Calculated properties

Crystal & Symmetry & System & Method & Remark & Result \\
\hline
HfSTe & - & ultrathin sheet & GGA-PBEsol & - & vacuum work function 5.07 eV \\
CaTi2Ir3 & P4/mmm & - & PET-MAD-S 1.6 (machine-learned potential) & - & V/N 16.7 A^3/atom \\
ScGeSe$_{3}$ & Cmc2$_{1}$, orthorhombic & - & HSE & - & calculated electronic band gap 0.00 eV \\
NiS2 & Pnnm & (100) surface, 18.1 Å film & SOGGA & doubtful: it includes the strain energy of another functional's geometry & E$_{surf}$ 0.75 J/m^2 \\
SrCaMgP$_{2}$ & Cmc2$_{1}$, orthorhombic & - & PET-OMAD-S (machine-learned potential) & - & V/N 24.2 A^3/atom \\
SrIr2P2 & P32 & Ni substituting for Ir (site 2 of 2), 1 in 18 & r²SCAN+rVV10 & - & ΔE$_{sub}$ 0.68 eV \\
CaLaSi2 & Cmcm & (001) surface, 9.8 Å film & GGA-PBEsol & - & density of states within about 0.2 eV of the Fermi energy 0.555 states/eV per atom \\
Ru$_{2}$CoNiGe$_{4}$ & Cm, monoclinic & (010) surface plane, 9.3-Å-thick slab & GGA-PBEsol & - & vacuum work function 4.86 eV \\